Simulation summary

an O vacancy near the interface of amorphous SiO2 on amorphous InGaZnO4, 0.7 Å into the amorphous InGaZnO4 from interface 2, total charge +1, reaction: H in the O vacancy → the vacancy + H on a nearby anion / r2SCAN + transition-state theory with a kT/h prefactor (remark: one path at one site in one model; the reactants have a lower arrangement; not checked against measurements) / log10 of the zero-point-corrected forward rate per second (at 125 °C): -2.1 / log10 of the zero-point-corrected forward rate per second (at 400 °C): 4.3
a Ga dangling bond (backed by two As and one O) near the interface of Al2O3 on cation-terminated In0.5Ga0.5As(001), 0.5 Å into the In0.5Ga0.5As from interface 2, the lower cation-terminated (001) face of In0.5Ga0.5As against Al2O3, total charge 0, reaction: Ga-H → bare Ga + H in a nearby bond / r2SCAN + transition-state theory with a kT/h prefactor (remark: one path at one site in one model; the bonds that change differ from those named; not checked against measurements) / log10 of the zero-point-corrected forward rate per second (at 125 °C): 0.2 / log10 of the zero-point-corrected forward rate per second (at 400 °C): 5.6
trivalent Si (one dangling bond, neighbors Ge, O and Si) near the interface between SiO2 and (001)-oriented Si0.5Ge0.5 epitaxially strained to Si, 0.7 Å into the Si0.5Ge0.5 from interface 2, total charge +1, reaction: among the atoms of Si-H + H in a bond of the channel, a step that breaks Si-H and Si-H and forms Si-Si and H-H / r2SCAN + transition-state theory with a kT/h prefactor (remark: one path at one site in one model; a more direct path may be much lower; the same calculation in HSE06 missed its lab check) / log10 of the zero-point-corrected forward rate per second (at 125 °C): 3.1 / log10 of the zero-point-corrected forward rate per second (at 400 °C): 7.3 / log10 of the zero-point-corrected reverse rate per second (at 125 °C): 8.2 / log10 of the zero-point-corrected reverse rate per second (at 400 °C): 10.3
Si-centred dangling bond with O₂Si back-bonds near the interface of SiO2 on Si(001), model #2, 0.9 Å into the amorphous SiO2 from interface 1, total charge 0, reaction: Si-H + H2O → Si-OH + H2 / HSE06 + transition-state theory with a kT/h prefactor (remark: one path at one site in one model; not checked against measurements) / log10 of the zero-point-corrected forward rate per second (at 125 °C): -5.0 / log10 of the zero-point-corrected forward rate per second (at 400 °C): 2.5
near-interface regular oxygen atom, a-Al2O3 on a-InGaZnO4, 0.7 Å into the amorphous InGaZnO4 from interface 2, total charge +1, reaction: O-H → H on another O, sought towards the channel's middle / HISS + transition-state theory with a kT/h prefactor (remark: one path at one site in one model; not checked against measurements) / log10 of the zero-point-corrected forward rate per second (at 125 °C): 10.6 / log10 of the zero-point-corrected forward rate per second (at 400 °C): 11.8
a Si dangling bond (backed by two Si and one O) near the interface of HfSiO4 on Si(001), 0.6 Å into the Si from interface 2, the lower (001) face of Si against HfSiO4, total charge +1, reaction: Si-H + H in a bond of the channel → bare Si + H2 / r2SCAN + transition-state theory with a kT/h prefactor (remark: one path at one site in one model; the same calculation in HSE06 missed its lab check) / log10 of the zero-point-corrected forward rate per second (at 125 °C): -4.2 / log10 of the zero-point-corrected forward rate per second (at 400 °C): 3.0 / log10 of the zero-point-corrected reverse rate per second (at 125 °C): 4.6 / log10 of the zero-point-corrected reverse rate per second (at 400 °C): 8.2
GeO2/Ge(001) interface with a nearby oxygen vacancy, 0.6 Å into the amorphous GeO2 from interface 1, total charge 0, reaction: Ge-Ge + H2 → Ge-H + H-Ge / HISS + transition-state theory with a kT/h prefactor (remark: one path at one site in one model; the bonds that change differ from those named; may include a change elsewhere in the stack; not checked against measurements) / log10 of the zero-point-corrected forward rate per second (at 125 °C): -3.1 / log10 of the zero-point-corrected forward rate per second (at 400 °C): 3.7 / log10 of the zero-point-corrected reverse rate per second (at 125 °C): -14.3 / log10 of the zero-point-corrected reverse rate per second (at 400 °C): -3.0
an O vacancy near the interface of amorphous Al2O3 on amorphous In3GaZn2O8, 1.3 Å into the amorphous In3GaZn2O8 from interface 1, total charge 0, reaction: the O vacancy + H2 → 2 H on its cations / RPBE + transition-state theory with a kT/h prefactor (remark: one path at one site in one model; not checked against measurements) / log10 of the zero-point-corrected forward rate per second (at 125 °C): 5.1 / log10 of the zero-point-corrected forward rate per second (at 400 °C): 8.5 / log10 of the zero-point-corrected reverse rate per second (at 125 °C): 0.5 / log10 of the zero-point-corrected reverse rate per second (at 400 °C): 5.8
a Si dangling bond (backed by two C and one N) near the interface of nitrided SiO2 on 4H-SiC(11-20), 0.6 Å into the 4H-SiC from interface 2, total charge 0, reaction: Si-H + H2O → Si-OH + H2 / r2SCAN + transition-state theory with a kT/h prefactor (remark: one path at one site in one model; an end point may not be fully relaxed; not checked against measurements) / log10 of the zero-point-corrected forward rate per second (at 125 °C): 8.3 / log10 of the zero-point-corrected forward rate per second (at 400 °C): 10.4 / log10 of the zero-point-corrected reverse rate per second (at 125 °C): -19.8 / log10 of the zero-point-corrected reverse rate per second (at 400 °C): -6.2
an N dangling bond (backed by two Si) near the interface of Si3N4 on Si(001), 1.6 Å into the amorphous Si3N4 from interface 1, total charge 0, reaction: N• + H2 → N-H + H / HSE06 + transition-state theory with a kT/h prefactor (remark: one path at one site in one model; the dangling bond's spin starts on another atom; the bonds that change differ from those named; not checked against measurements) / log10 of the zero-point-corrected forward rate per second (at 125 °C): -2.1 / log10 of the zero-point-corrected forward rate per second (at 400 °C): 4.3 / log10 of the zero-point-corrected reverse rate per second (at 125 °C): 2.7 / log10 of the zero-point-corrected reverse rate per second (at 400 °C): 7.1
regular network Zn-O bond near the interface of a-In3GaZn2O8 with an a-HfO2 overlayer, 0.4 Å into the amorphous HfO2 from interface 2, total charge 0, reaction: Zn-O + H2 → Zn-H + H-O / HSE06 + transition-state theory with a kT/h prefactor (remark: one path at one site in one model; the bonds that change differ from those named; not checked against measurements) / log10 of the zero-point-corrected forward rate per second (at 125 °C): 2.1 / log10 of the zero-point-corrected forward rate per second (at 400 °C): 6.8 / log10 of the zero-point-corrected reverse rate per second (at 125 °C): 3.2 / log10 of the zero-point-corrected reverse rate per second (at 400 °C): 7.4
silicon dangling bond with back bonds to two oxygen atoms and one silicon atom near the interface of SiO2 with Si0.75Ge0.25(110) strained to match the silicon lattice, 1.4 Å into the amorphous SiO2 from interface 1, total charge 0, reaction: Si-H → bare Si + H in a nearby bond / RPBE + transition-state theory with a kT/h prefactor (remark: one path at one site in one model; the bonds that change differ from those named; a lower spin state wasn't relaxed; the same calculation in HSE06 missed its lab check) / log10 of the zero-point-corrected forward rate per second (at 125 °C): -22.4 / log10 of the zero-point-corrected forward rate per second (at 400 °C): -7.7 / log10 of the zero-point-corrected reverse rate per second (at 125 °C): 6.8 / log10 of the zero-point-corrected reverse rate per second (at 400 °C): 9.5